Calculated properties

According to DFT (PBEsol), cubic Rh₄CuCoO₈ (F4̄3m, no. 216) (-0.75% uniaxial strain parallel to [001]) (remark: doubtful) has a density of states N(E) averaged over approximately EF ± 0.4 eV of 0.435 states/eV per atom and a DOS spin polarization near EF of -26.35 %.

At the r2SCAN meta-GGA level, MoSi2-type Ni₂Ta (pressure: 9 GPa) shows a density of states N(E) averaged over approximately EF ± 0.2 eV of 0.387 states/eV per atom and a ⟨vF⟩ of 4.596 10⁵ m/s.

At the DFT (PBEsol) level, trigonal CSi₂ (P3̄m1, no. 164) shows a density of states N(E) averaged over approximately EF ± 0.2 eV of 0.251 states/eV per atom.

At the DFT (PBE) level, rhombohedral MoTiLi₂O₆ (R3, no. 146) (-1.5% isotropic strain within the (112̄0) plane) shows a directional harmonic mean hole mass ⟨1/mh*⟩⁻¹ of 2.080 m0, an elastic strain energy of 3.262 meV per atom and a mean biaxial stress (tension positive) of -3.306 GPa.